First-principles data

r2SCAN-D4/SMD//B3LYP-D4 run on aqueous cleavage of the Si-Sb bond of SiH2(OH)-SbH2 (a cluster model of antimony-doped silicon) by OH⁻, 3 added explicit waters, c(etchant) = 1 mol/L, along the associative path (remark: this method missed its lab check) finished: Gibbs free energy of activation ΔG‡ at 25 °C for the greatest climb from the reactants or any previously reached minimum = 53.5 kJ/mol, lg(k/s⁻¹) per bond from Eyring theory at 25 °C and c(etchant) = 1 mol/L = 3.4
PBE0-D3(BJ)/SMD//B3LYP-D4 run on the aqueous cleavage of the Si-Ge bond of Si(OSiH3)3-GeH3 (a cluster model of SiGe under its native oxide) by water, 3 further explicit waters, in pure water, an alternative to the lowest path found, direct path with no adduct (remark: this method missed its lab check; ωB97M-V's barriers for Ge and SiGe are far above those from measured etch rates) finished: Gibbs free energy of activation ΔG‡ at 25 °C for the greatest climb from the reactants or any previously reached minimum = 98.0 kJ/mol
LC-ωPBE-D3(BJ)/SMD//B3LYP-D4 run on aqueous-phase silicon–nitrogen bond cleavage by HF with participation of H3O⁺ in hydrogen-rich nitride or polysilazane modeled as the SiH3–NHSiH3 cluster, microsolvated by 3 additional H2O, c(preassociated etchant) = 1 mol/L, competing associative path, not the lowest path found (remark: this method missed its lab check; rough, as a constrained structure stands in for a saddle; ωB97M-V's Si-N barriers are far below those from measured etch rates) finished: Gibbs free energy of activation ΔG‡ at 25 °C for the greatest climb from the reactants or any previously reached minimum = 27.7 kJ/mol
DLPNO-CCSD(T)/CBS//B3LYP-D4 plus ωB97M-V/SMD solvation run on Si–Ge bond cleavage in SiH3-GeH3 (a cluster model of SiGe) by HF2⁻ in aqueous solution, 3 added explicit waters, c(etchant) = 1 mol/L, along the associative path (remark: this method missed its lab check; ωB97M-V's barriers for Ge and SiGe are far above those from measured etch rates) finished: Gibbs free energy of activation ΔG‡ at 25 °C for the greatest climb from the reactants or any previously reached minimum = 86.4 kJ/mol, lg(k/s⁻¹) per bond from Eyring theory at 25 °C and c(etchant) = 1 mol/L = -2.3